Calculated properties

Task: estimate the r2SCAN meta-GGA result for Ti2NiZn (P4/mmm).
Answer: reflectance (λ = 450 nm) 46 %, reflectance (λ = 550 nm) 48 %, reflectance (λ = 633 nm) 49 % and reflectance (λ = 650 nm) 49 %